Relaxed structures from a DFT study of Te on As's site next to a vacancy of Al in AlAs (F-43m)

They can include metastable forms and reference structures, such as a clean host or a free molecule. Learned potentials proposed many of the starting structures, and made any amorphous part.

A periodic cell (Al127As127Te, net moment 2 μB), relaxed in DD-r2SCAN (12.1% exact exchange):
255
Lattice="-11.3351 11.3351 11.3351 11.3351 -11.3351 11.3351 11.3351 11.3351 -11.3351" pbc="T T T"
Al 8.502 11.333 -8.504
As 7.074 7.091 -7.076
As 9.921 9.917 -7.087
As 7.088 12.751 -7.088
Al 8.503 8.509 -5.669
Al 14.171 8.492 -5.679
Al 5.67 11.337 -5.671
Al 11.383 5.717 -5.623
As 7.085 9.919 -4.252
As 12.755 9.911 -4.256
As 4.257 12.753 -4.258
As 4.249 18.418 -4.251
As 7.05 4.265 -4.217
As 12.762 4.253 -4.233
As 9.91 7.091 -4.241
Al 5.645 2.828 -2.812
Al 11.335 2.837 -2.822
Al 17.01 2.838 -2.831
Al 8.5 5.669 -2.82
Al 14.18 5.674 -2.822
Al 5.668 8.503 -2.834
Al 11.338 8.507 -2.829
Al 2.839 11.341 -2.84
Al 8.504 11.337 -2.837
Al 5.67 14.171 -2.837
Al 2.836 17.002 -2.825
As 1.413 1.415 -1.412
As 7.076 1.414 -1.407
As 12.753 1.418 -1.413
As 18.422 1.416 -1.416
As 4.238 4.253 -1.404
As 9.917 4.251 -1.409
As 15.593 4.252 -1.41
As 1.416 7.086 -1.418
As 7.082 7.088 -1.412
As 12.754 7.087 -1.413
As 4.255 9.921 -1.421
As 9.919 9.92 -1.416
As 1.445 12.768 -1.428
As 7.091 12.753 -1.424
As 4.259 15.583 -1.426
As 1.409 18.396 -1.399
Al 5.66 -0.008 0.006
Al 11.334 0.001 0.003
Al 2.825 2.831 0.008
Al 8.497 2.832 0.006
Al 14.173 2.835 0.003
Al -0.001 5.67 0
Al 5.666 5.667 0.004
Al 11.338 5.67 0.005
Al 2.84 8.5 -0.007
Al 8.503 8.504 0.003
Al 0.044 11.34 -0.029
Al 5.673 11.341 -0.006
Al 2.806 14.229 0.027
Al 5.659 17.002 -0.003
Al 2.833 19.817 0.001
Al 0.001 22.663 0.004
Al 0.073 16.913 0.065
As 12.751 -1.416 1.418
As -1.416 1.415 1.417
As 4.246 1.415 1.42
As 9.915 1.415 1.419
As 15.589 1.415 1.417
As 1.412 4.253 1.421
As 7.082 4.251 1.42
As 12.754 4.25 1.418
As -1.416 7.09 1.418
As 4.251 7.086 1.418
As 9.918 7.085 1.418
As 1.425 9.916 1.409
As 7.087 9.921 1.415
As 4.261 12.768 1.389
As -1.394 18.405 1.399
As 4.232 18.396 1.424
As 1.416 21.243 1.417
As 1.319 15.407 1.514
Al 11.333 -2.834 2.833
Al 16.997 -2.828 2.83
Al 2.83 -0.007 2.833
Al 8.495 -0.005 2.834
Al 14.168 0.003 2.834
Al -0.002 2.833 2.835
Al 5.664 2.832 2.835
Al 11.334 2.834 2.835
Al 17.005 2.835 2.834
Al -2.832 5.67 2.834
Al 2.833 5.67 2.834
Al 8.502 5.667 2.835
Al 14.17 5.669 2.836
Al 0.004 8.507 2.829
Al 5.673 8.502 2.83
Al 11.335 8.501 2.836
Al 2.862 11.34 2.789
Al 8.503 11.336 2.834
Al 5.665 14.166 2.832
Al 2.768 16.913 2.76
Al -0.002 19.825 2.835
Al -2.835 11.341 2.861
Te -1.298 15.408 4.131
As 7.086 -4.249 4.25
As 4.252 -1.42 4.249
As 9.918 -1.416 4.25
As 15.584 -1.415 4.25
As 1.417 1.415 4.249
As 7.082 1.417 4.25
As -1.416 4.253 4.249
As 15.587 4.251 4.25
As 1.416 7.09 4.249
As 4.255 9.922 4.247
As 7.088 12.755 4.25
As 4.253 15.601 4.233
As 1.435 18.405 4.228
As 12.75 -4.25 4.25
As 12.752 1.419 4.251
As 4.249 4.253 4.251
As 9.917 4.251 4.251
As -4.252 7.085 4.251
As 7.085 7.086 4.251
As 12.75 7.082 4.251
As -1.421 9.913 4.255
As 9.919 9.919 4.251
As 1.498 12.69 4.304
Al 11.334 -5.668 5.667
Al 16.988 -5.666 5.669
Al 8.5 -2.832 5.666
Al 14.166 -2.831 5.666
Al 0.002 -0.002 5.666
Al 5.666 -0.002 5.665
Al 11.334 0.001 5.666
Al -2.832 2.834 5.665
Al 2.832 2.834 5.665
Al 8.499 2.834 5.667
Al 14.169 2.836 5.669
Al -5.669 5.667 5.669
Al -0.001 5.67 5.665
Al 5.667 5.67 5.667
Al 11.336 5.665 5.67
Al -2.84 8.498 5.673
Al 2.832 8.51 5.661
Al 8.503 8.503 5.668
Al 14.163 8.496 5.672
Al -0.028 11.341 5.669
Al 5.671 11.34 5.664
Al 11.335 11.33 5.673
Al 2.857 14.203 5.665
Al -2.917 14.127 5.75
As 7.085 -7.08 7.083
As 12.749 -7.085 7.086
As 4.253 -4.25 7.084
As 9.917 -4.249 7.083
As 15.581 -4.247 7.086
As 7.085 -1.415 7.085
As 12.754 -1.414 7.082
As -1.414 1.416 7.081
As 4.249 1.416 7.081
As 9.919 1.419 7.081
As -4.246 4.251 7.08
As 1.415 4.252 7.081
As 7.085 4.255 7.084
As 12.753 4.251 7.086
As -1.418 7.085 7.085
As 4.248 7.091 7.081
As 9.919 7.086 7.083
As -4.256 9.916 7.089
As 1.415 9.927 7.082
As 7.084 9.92 7.083
As 12.748 9.91 7.092
As -7.094 12.749 7.092
As -1.429 12.746 7.112
As 4.254 12.756 7.086
Al 11.334 -8.503 8.505
Al 8.501 -5.665 8.502
Al 14.165 -5.668 8.502
Al 5.669 -2.832 8.5
Al 11.338 -2.833 8.495
Al 2.833 -0.002 8.498
Al 8.504 0.005 8.498
Al -0.001 2.835 8.499
Al 5.664 2.838 8.494
Al 11.337 2.831 8.504
Al -2.836 5.667 8.502
Al 2.83 5.672 8.495
Al 8.509 5.668 8.502
Al -5.672 8.497 8.506
Al -0.005 8.504 8.501
Al 5.668 8.503 8.5
Al 11.339 8.484 8.515
Al -8.508 11.328 8.509
Al -2.844 11.323 8.521
Al 2.834 11.342 8.5
Al 8.504 11.333 8.502
As 9.918 -7.082 9.919
As 7.088 -4.244 9.921
As 4.253 -1.414 9.919
As 9.922 -1.413 9.914
As 1.416 1.416 9.914
As 7.083 1.421 9.914
As -1.417 4.251 9.917
As 4.244 4.252 9.911
As 9.936 4.266 9.915
As -4.251 7.083 9.92
As 1.416 7.088 9.916
As 7.085 7.085 9.915
As -7.09 9.912 9.923
As -1.418 9.913 9.928
As 4.25 9.921 9.916
As 9.92 9.915 9.917
Al 8.504 -8.501 11.337
Al 5.674 -5.663 11.339
Al 2.836 -2.829 11.337
Al 8.507 -2.825 11.336
Al -0.001 0.003 11.335
Al 5.668 0.007 11.335
Al -2.836 2.836 11.335
Al 2.83 2.835 11.331
Al 8.504 2.868 11.312
Al -0.003 5.669 11.333
Al 5.656 5.674 11.324
Al -2.838 8.496 11.34
Al 2.831 8.506 11.333
Al 8.513 8.492 11.333
Al 5.671 11.333 11.335
As 9.865 1.355 12.67
As 1.415 4.251 12.75
As 7.066 4.253 12.742
As 4.246 7.087 12.75
As 7.09 9.911 12.749
As 7.088 -7.083 12.754
As 4.253 -4.248 12.752
As 1.415 -1.416 12.752
As 7.087 -1.408 12.754
As -1.417 1.419 12.751
As 4.246 1.418 12.751
As -4.253 4.251 12.75
As -1.417 7.082 12.754
As -4.259 9.91 12.756
Al 8.456 5.718 14.121
Al 5.667 -2.832 14.173
Al 2.83 0.001 14.17
Al -0.002 2.834 14.17
Al 5.656 2.837 14.169
Al -2.837 5.665 14.168
Al 2.829 5.67 14.166
Al -5.682 8.484 14.165
As 4.241 -1.422 15.586
As 1.414 1.415 15.588
As 7.057 1.41 15.597
As -1.418 4.251 15.586
As 4.242 4.251 15.587
Al 5.647 -0.012 17.013
Al -2.833 2.834 17.004
Al 2.828 2.832 17.006
Al -5.669 5.668 16.995
As -1.417 1.417 18.421

A periodic cell (Al127As127Te, charge -1, net moment 1 μB), relaxed in DD-r2SCAN (12.1% exact exchange):
255
Lattice="-11.3351 11.3351 11.3351 11.3351 -11.3351 11.3351 11.3351 11.3351 -11.3351" pbc="T T T"
As 9.898 12.738 -9.89
Te 12.647 9.773 -9.773
Al 8.574 11.238 -8.407
As 10.052 9.787 -7.16
As 7.114 7.088 -7.088
As 7.099 12.736 -7.091
As 12.804 7.012 -7.012
Al 5.689 5.686 -5.686
Al 11.276 5.663 -5.663
Al 16.99 5.672 -5.671
Al 8.546 8.581 -5.726
Al 5.678 11.337 -5.665
Al 11.235 11.285 -5.708
Al 8.494 14.156 -5.664
As 7.083 4.254 -4.253
As 12.74 4.255 -4.255
As 18.411 4.253 -4.252
As 4.256 7.084 -4.255
As 9.89 7.105 -4.255
As 15.574 7.093 -4.256
As 7.081 9.914 -4.249
Al 5.669 2.839 -2.839
Al 11.332 2.833 -2.832
Al 17.004 2.828 -2.828
Al 8.5 5.677 -2.84
Al 14.159 5.67 -2.838
Al 5.668 8.508 -2.838
Al 11.33 8.499 -2.847
Al 2.833 11.335 -2.835
Al 8.493 11.339 -2.844
Al 5.664 14.168 -2.834
As 7.085 1.42 -1.42
As 12.753 1.416 -1.416
As 18.42 1.412 -1.411
As 4.25 4.254 -1.42
As 9.915 4.254 -1.419
As 15.582 4.252 -1.421
As 1.416 7.084 -1.418
As 7.08 7.086 -1.416
As 12.747 7.086 -1.418
As 4.247 9.917 -1.415
As 9.915 9.92 -1.423
As 7.081 12.753 -1.414
As 4.246 15.584 -1.419
Al 5.672 0.002 -0.002
Al 11.338 -0.002 0.002
Al 17.033 -0.024 0.025
Al 22.616 0.038 -0.038
Al 2.83 2.844 -0.001
Al 8.503 2.837 -0.001
Al 14.176 2.828 0.003
Al 19.836 2.821 0.016
Al 5.667 5.672 -0.001
Al 11.336 5.666 -0.001
Al 17 5.664 0.001
Al 2.831 8.503 0.001
Al 8.501 8.504 -0.005
Al 14.166 8.5 -0.002
Al -0.004 11.34 0.003
Al 5.664 11.336 0
Al 11.331 11.333 -0.005
Al 2.821 14.171 0
Al 8.502 14.166 -0.001
Al 5.675 16.992 -0.006
As 7.084 -1.416 1.417
As 12.755 -1.417 1.418
As 18.459 -1.43 1.431
As 4.269 1.441 1.409
As 9.918 1.417 1.417
As 15.595 1.409 1.415
As 12.754 4.248 1.416
As 18.415 4.249 1.418
As 1.413 4.253 1.419
As 7.091 4.26 1.416
As -1.419 7.083 1.417
As 4.248 7.085 1.419
As 9.919 7.087 1.415
As 15.583 7.084 1.417
As 1.414 9.919 1.418
As 7.083 9.919 1.417
As 12.749 9.918 1.416
As 4.245 12.753 1.415
As 1.391 15.585 1.389
As -1.283 18.495 1.548
Al 5.665 -2.832 2.832
Al 11.338 -2.833 2.834
Al 17.033 -2.837 2.838
Al 8.501 0.002 2.835
Al 14.179 -0.004 2.836
Al 0.001 2.823 2.833
Al 11.337 2.833 2.835
Al 17.014 2.817 2.841
Al 5.678 2.85 2.837
Al -2.834 5.661 2.835
Al 2.832 5.668 2.835
Al 8.505 5.673 2.835
Al 14.17 5.664 2.836
Al 0 8.501 2.833
Al 5.667 8.502 2.835
Al 11.335 8.502 2.834
Al 2.831 11.337 2.835
Al 8.499 11.335 2.834
Al -0.005 14.182 2.837
Al 5.662 14.167 2.832
Al 2.812 16.992 2.79
Al 2.882 0.074 2.88
As 9.917 -1.419 4.25
As 15.595 -1.419 4.249
As 12.754 1.413 4.248
As 15.589 4.245 4.248
As -4.251 7.083 4.25
As -1.416 9.92 4.248
As 1.412 12.753 4.249
As -1.445 15.59 4.231
As 4.239 15.591 4.243
As 7.08 -4.25 4.251
As 12.755 -4.25 4.25
As 4.264 -1.406 4.259
As 1.394 1.418 4.28
As 7.086 1.421 4.251
As -1.42 4.244 4.252
As 4.246 4.251 4.254
As 9.919 4.252 4.251
As 1.415 7.084 4.253
As 7.084 7.085 4.253
As 12.75 7.083 4.251
As 4.248 9.918 4.251
As 9.916 9.918 4.252
As 7.081 12.752 4.252
Al 11.336 -5.665 5.665
Al 2.812 -2.79 5.679
Al 8.499 -2.835 5.669
Al 14.178 -2.831 5.664
Al 5.675 0.007 5.679
Al 11.336 -0.003 5.665
Al 2.821 2.834 5.672
Al 8.502 2.836 5.671
Al 14.169 2.831 5.666
Al -0.003 5.662 5.666
Al 5.665 5.668 5.671
Al 11.332 5.67 5.673
Al 17 5.665 5.668
Al -2.83 8.5 5.662
Al 2.835 8.5 5.671
Al 8.501 8.5 5.674
Al 14.167 8.5 5.668
Al 0.001 11.337 5.669
Al 5.665 11.334 5.671
Al -2.835 14.176 5.658
Al 2.824 14.173 5.665
Al 8.498 14.168 5.672
As 12.752 -7.082 7.082
As 9.916 -4.253 7.086
As 1.391 -1.388 7.085
As 7.087 -1.418 7.09
As 12.753 -1.42 7.082
As -1.418 1.428 7.095
As 4.246 1.419 7.087
As 9.918 1.411 7.079
As 15.584 1.416 7.083
As 12.749 4.244 7.079
As -4.253 4.252 7.084
As 1.414 4.257 7.092
As 7.082 4.251 7.084
As -1.416 7.085 7.083
As 4.253 7.088 7.09
As 9.915 7.083 7.091
As 15.582 7.081 7.084
As -4.244 9.92 7.076
As 1.419 9.919 7.088
As 7.08 9.917 7.086
As 12.748 9.917 7.082
As 9.912 12.748 7.09
As -1.42 12.754 7.082
As 4.247 12.756 7.084
Al 11.332 -8.498 8.498
Al 8.498 -5.671 8.503
Al 14.172 -5.662 8.495
Al 5.662 -2.832 8.503
Al 11.335 -2.833 8.5
Al 2.821 0.001 8.499
Al 8.501 0.001 8.505
Al -0.006 2.836 8.504
Al 5.664 2.834 8.502
Al 11.329 2.831 8.5
Al -2.833 5.665 8.499
Al 2.834 5.669 8.504
Al 8.494 5.665 8.514
Al 14.156 5.664 8.501
Al -5.657 8.498 8.485
Al 0.002 8.5 8.502
Al 5.679 8.494 8.518
Al 11.336 8.502 8.512
Al -2.832 11.337 8.499
Al 2.841 11.332 8.508
Al 8.501 11.32 8.514
As 12.754 -9.913 9.913
As 9.912 -7.09 9.923
As 7.081 -4.252 9.918
As 4.245 -1.415 9.918
As 9.918 -1.418 9.92
As 1.414 1.422 9.923
As 7.081 1.414 9.918
As 12.749 1.413 9.914
As 9.917 4.24 9.907
As -1.417 4.256 9.924
As 4.249 4.252 9.92
As -4.249 7.084 9.915
As 1.419 7.088 9.922
As 7.099 7.092 9.935
As 12.729 7.055 9.918
As -7.066 9.927 9.894
As -1.417 9.919 9.918
As 4.26 9.92 9.926
As 9.898 9.89 9.932
Al 11.332 -5.668 11.333
Al 8.499 -2.834 11.335
Al 5.663 0 11.334
Al 2.833 2.835 11.336
Al 8.493 2.844 11.332
Al 0.001 5.67 11.338
Al 5.678 5.665 11.334
Al -8.453 8.455 11.261
Al -2.834 8.5 11.334
Al 2.844 8.499 11.34
Al 11.235 5.708 11.385
Al 8.574 8.408 11.432
As -7.071 7.076 12.742
As 7.083 -1.416 12.752
As -1.417 1.415 12.753
As 4.247 1.415 12.754
As 9.915 1.423 12.751
As -4.248 4.246 12.754
As 7.081 4.249 12.757
As 1.418 4.254 12.755
As -1.418 7.086 12.755
As 4.26 7.086 12.754
Al 8.546 5.726 14.089
Al 5.667 -2.835 14.168
Al 2.831 0 14.167
Al 8.501 0.005 14.166
Al 0 2.835 14.168
Al 5.668 2.839 14.163
Al -2.836 5.667 14.17
Al 2.843 5.672 14.166
As 4.248 -1.418 15.585
As 1.416 1.418 15.587
As 7.08 1.416 15.584
As -1.419 4.25 15.588
As 4.256 4.255 15.587
Al -0.003 0.003 17.004
Al 5.667 0.001 16.998
Al 2.837 2.84 16.997
As 4.25 1.42 18.416
Al 2.83 0.001 19.826

A periodic cell (Al127As127Te, charge -2), relaxed in DD-r2SCAN (12.1% exact exchange):
255
Lattice="-11.3351 11.3351 11.3351 11.3351 -11.3351 11.3351 11.3351 11.3351 -11.3351" pbc="T T T"
Te 12.62 9.787 -9.787
Al 8.549 11.26 -8.405
As 12.646 7.19 -7.189
As 10.023 9.813 -7.189
As 7.118 7.09 -7.09
Al 5.696 5.689 -5.689
Al 11.412 5.734 -5.734
Al 16.985 5.661 -5.661
Al 14.093 8.405 -5.716
Al 8.567 8.579 -5.734
Al 5.679 11.336 -5.661
Al 11.238 11.26 -5.716
Al 8.494 14.152 -5.661
Al 5.664 17.001 -5.664
As 7.09 4.257 -4.256
As 12.743 4.254 -4.253
As 4.258 7.084 -4.255
As 9.923 7.09 -4.284
As 7.087 9.909 -4.253
As 12.745 9.912 -4.28
As 18.419 4.248 -4.248
As 4.248 12.752 -4.248
As 7.081 15.586 -4.248
As 4.246 18.417 -4.247
Al 8.522 5.689 -2.863
Al 11.332 8.499 -2.869
Al 5.676 2.843 -2.843
Al 11.343 2.84 -2.84
Al 17.005 2.827 -2.827
Al 2.84 5.673 -2.84
Al 14.169 5.661 -2.846
Al 5.673 8.51 -2.84
Al 2.831 11.341 -2.827
Al 8.494 11.336 -2.846
Al 5.66 14.172 -2.827
As 7.085 1.419 -1.419
As 12.75 1.415 -1.414
As 18.42 1.411 -1.411
As 15.585 4.248 -1.415
As 4.253 4.252 -1.419
As 9.917 4.255 -1.425
As 1.417 7.084 -1.417
As 7.088 7.084 -1.425
As 12.749 7.085 -1.427
As 4.248 9.917 -1.414
As 9.918 9.916 -1.427
As 1.417 12.757 -1.412
As 7.081 12.752 -1.415
As 4.245 15.586 -1.411
Al 5.672 0 0.001
Al 11.338 -0.002 0.002
Al 17.026 -0.022 0.023
Al 22.615 0.046 -0.046
Al 2.833 2.839 0.001
Al 8.506 2.84 -0.007
Al 14.174 2.828 0.002
Al 19.835 2.825 0.015
Al 0 5.665 0
Al 5.673 5.673 -0.007
Al 11.338 5.669 -0.011
Al 17.001 5.665 0.001
Al 2.831 8.505 0.002
Al 8.503 8.505 -0.011
Al 14.163 8.497 -0.01
Al -0.005 11.346 0.005
Al 5.661 11.341 0.002
Al 11.33 11.33 -0.01
Al 2.811 14.193 0.023
Al 8.498 14.168 0.001
Al 5.658 17.002 0.015
Al 2.879 19.782 -0.046
As 7.083 -1.419 1.42
As 12.755 -1.419 1.419
As 18.448 -1.423 1.423
As 4.264 1.43 1.415
As 9.917 1.417 1.416
As 15.59 1.412 1.417
As 21.226 1.409 1.44
As 1.414 4.25 1.42
As 7.09 4.257 1.415
As 12.751 4.25 1.415
As 18.413 4.252 1.42
As -1.417 7.082 1.42
As 4.251 7.084 1.416
As 9.919 7.086 1.413
As 1.415 9.922 1.419
As 7.083 9.918 1.415
As 12.75 9.916 1.414
As -1.417 12.762 1.419
As 4.245 12.757 1.417
As 1.41 15.615 1.423
As 7.085 15.58 1.42
As 4.242 18.393 1.44
As -1.312 18.525 1.522
Al 5.648 -2.833 2.833
Al 11.336 -2.834 2.834
Al 17.037 -2.836 2.837
Al 8.498 0.001 2.834
Al 14.179 -0.005 2.838
Al 0 2.815 2.833
Al 5.676 2.842 2.835
Al 11.336 2.834 2.834
Al 17.002 2.828 2.842
Al -2.833 5.66 2.838
Al 2.834 5.665 2.834
Al 8.505 5.672 2.833
Al 14.165 5.669 2.834
Al -0.001 8.503 2.834
Al 5.667 8.503 2.834
Al 11.334 8.501 2.832
Al -2.832 11.346 2.831
Al 2.828 11.346 2.838
Al 8.502 11.332 2.834
Al -0.003 14.204 2.837
Al 5.661 14.169 2.843
Al 2.879 0.046 2.888
Al 2.758 17.051 2.93
As 12.756 -4.249 4.249
As 12.753 1.414 4.249
As 18.414 1.419 4.246
As -1.416 9.923 4.249
As 4.247 9.919 4.249
As -1.412 15.62 4.245
As 4.252 15.581 4.246
As 7.074 -4.253 4.253
As 4.242 -1.439 4.278
As 9.916 -1.42 4.25
As 15.596 -1.419 4.251
As 1.394 1.409 4.278
As 7.08 1.413 4.254
As -1.419 4.241 4.253
As 4.246 4.247 4.254
As 9.917 4.25 4.252
As 15.58 4.253 4.251
As -4.252 7.083 4.251
As 1.413 7.082 4.25
As 7.083 7.084 4.252
As 12.748 7.085 4.253
As 9.918 9.915 4.253
As 7.087 12.747 4.251
As -4.247 12.76 4.252
As 1.414 12.762 4.251
Al -2.813 14.198 5.646
Al 11.335 -5.663 5.663
Al 8.493 -2.838 5.667
Al 14.179 -2.83 5.666
Al 5.658 -0.015 5.669
Al 11.334 -0.003 5.667
Al 2.819 2.825 5.669
Al 8.497 2.831 5.669
Al 14.167 2.832 5.67
Al -0.004 5.66 5.667
Al 5.664 5.664 5.669
Al 11.331 5.669 5.676
Al -2.83 8.502 5.663
Al 2.83 8.501 5.667
Al 8.502 8.497 5.676
Al -5.662 11.342 5.662
Al 0.003 11.346 5.666
Al 5.666 11.334 5.67
Al 2.834 14.181 5.674
Al 8.499 14.166 5.671
As 12.753 -7.078 7.079
As 9.916 -4.251 7.085
As 4.252 -4.246 7.09
As 7.085 -1.42 7.09
As 12.754 -1.417 7.085
As -1.413 1.419 7.09
As 4.245 1.411 7.084
As 9.918 1.412 7.082
As 7.081 4.248 7.084
As 12.748 4.245 7.083
As 1.413 4.252 7.09
As -1.418 7.083 7.085
As 4.245 7.085 7.082
As 9.916 7.082 7.094
As -4.245 9.92 7.079
As 1.416 9.921 7.085
As 7.078 9.915 7.083
As 12.749 9.916 7.085
As 4.25 12.75 7.087
As 9.915 12.748 7.088
As -7.082 12.754 7.083
As -1.418 12.76 7.08
Al 11.334 -8.493 8.493
Al 8.499 -5.671 8.505
Al 5.661 -2.842 8.502
Al 11.334 -2.832 8.501
Al 2.811 -0.022 8.477
Al 8.498 -0.001 8.503
Al -0.009 2.828 8.502
Al 5.66 2.827 8.499
Al 11.326 2.834 8.507
Al -2.838 5.666 8.505
Al 2.832 5.665 8.503
Al 8.494 5.661 8.518
Al 14.154 5.667 8.511
Al -5.66 8.5 8.493
Al 0.001 8.501 8.501
Al 5.667 8.493 8.507
Al 11.335 8.502 8.52
Al -2.829 11.342 8.495
Al 2.839 11.333 8.508
Al 8.5 11.321 8.511
As 12.754 -9.905 9.905
As 9.915 -7.088 9.922
As 7.087 -4.25 9.924
As 4.245 -1.416 9.913
As 9.919 -1.416 9.922
As 1.417 1.412 9.913
As 7.081 1.415 9.918
As 4.248 4.248 9.918
As 9.922 4.246 9.917
As -1.417 4.254 9.924
As -4.255 7.082 9.922
As 1.417 7.086 9.922
As 7.079 7.089 9.917
As 12.729 7.058 9.926
As -7.071 9.921 9.905
As -1.418 9.919 9.918
As 4.255 9.919 9.924
As 9.891 9.896 9.926
Al 8.502 -2.834 11.338
Al 5.661 -0.002 11.33
Al 2.831 2.828 11.33
Al 8.495 2.846 11.334
Al -0.001 5.669 11.338
Al 5.679 5.661 11.334
Al -2.837 8.501 11.335
Al 2.844 8.497 11.34
Al 11.238 5.716 11.411
Al 8.549 8.405 11.411
As 4.247 -4.249 12.751
As 7.083 -1.414 12.752
As -1.416 1.414 12.751
As 4.248 1.415 12.753
As 1.419 4.25 12.752
As 7.087 4.254 12.761
As -1.42 7.085 12.755
As 4.261 7.085 12.754
Al 8.567 5.734 14.091
Al 5.667 -2.834 14.167
Al 2.831 -0.002 14.165
Al -0.001 2.834 14.167
Al 5.673 2.84 14.16
Al -2.842 5.669 14.173
Al 2.844 5.669 14.166
As 4.251 -1.416 15.586
As 1.417 1.418 15.586
As -1.419 4.25 15.586
As 4.258 4.255 15.587
Al 2.834 -2.834 17.005
Al 0 0.001 17.005
Al 2.84 2.84 16.997
Al 2.833 0 19.831
